Simulation summary

| Formula | Case | Functional | Remark | Result |
|---|---|---|---|---|
| hexafluoroacetylacetone (enol) adsorbed on bare RuAl(110) | molecularly adsorbed at 1.00 per nm² | r2SCAN+rVV10 | - | E_def,surf 0.25 eV; adsorbate distortion energy 3.21 eV; ΔE_int of the deformed adsorbate and slab -5.97 eV; nonlocal dispersion contribution to the adsorption energy -0.74 eV |
| decomposition of surface-bound CH3C(CH3)N to surface-bound CH3C(CH2)N and hydrogen adatom on Co(0001) | - | optB88-vdW//rev-vdW-DF2 | the same calculation in rev-vdW-DF2 missed its lab check | Ea from the adsorbed reactant 0.95 eV |
| Pt substituting for one Ru atom 3.9 Å beneath the stepped Ru(10-15) surface | - | BEEF-vdW on rescaled rev-vdW-DF2 geometries | the same calculation in rev-vdW-DF2 missed its lab check on pure metals | Pt_Ru defect formation energy with chemical potentials from solid Pt and solid Ru 0.04 eV |
| α-In2Se3-like monolayer Ga2S3 | at -2% biaxial strain, in a form with sixfold metals and the middle anion centred (AbCaB), on the polar form's lattice | r2SCAN meta-GGA | not checked against measurements | total energy minus that of the polar structure 394.39 meV per 5-atom cell |
| gaseous GaMe(OtBu) | name: (tert-butoxo)(methyl)gallium | ωB97M-V//ωB97X-D3(BJ) | - | Ga 4s character of the excess-electron orbital in the relaxed anion 32 %; Ga 4p character of the excess-electron orbital in the relaxed anion 27 %; C 2p character of the excess-electron orbital in the relaxed anion 18 %; O 2p character of the excess-electron orbital in the relaxed anion 8 %; C 2s character of the excess-electron orbital in the relaxed anion 4 %; weight of the relaxed anion's excess-electron orbital outside the span of the occupied free-atom shells 7 % |
| polar orthorhombic (Pca21) Hf0.5Zr0.5O2 with Sc on 6.25% of the cation sites and compensating vacancies on 1.56% of the O sites | epitaxially strained to the (001) plane of the polar phase at -2% biaxial strain, in its own lowest-energy orientation, single Hf15Zr15Sc2O63 SQS | r2SCAN+rVV10 | - | mean qB(Sc) 2.11 e; mean qB(Hf) 2.73 e; mean qB(Zr) 2.69 e; mean qB(O) -1.35 e |
| vanadium on Zr's site in free-standing monolayer 1T-ZrS2 | - | dielectric-dependent range-separated hybrid r2SCAN | the defect holds the carrier little better than the perfect sheet does; one charge is never the lowest in HSE06 (negative U); such values missed their lab check | transition level ε(+1/0) measured from the VBM 0.35 eV; transition level ε(+1/0) measured down from the CBM 2.51 eV; Fermi-level position of the +1/0 charge-state transition, with the vacuum level as zero -7.16 eV |
| surface-hydroxylated (0001) α-Al2O3 (areal density of bridging OH = 15.3 nm⁻²) | C atom (bonded to 3 H and N; one of 4 alike) of intact adsorbed Zr(NEtMe)4, adsorbate coverage of 0.73 per nm² | HSE06 ΔSCF on r2SCAN+rVV10 geometries | its lab check passed, but had no case like this | BE(C 1s) relative to E_vac of the surface prior to adsorption (single-line experimental calibration) 289.73 eV |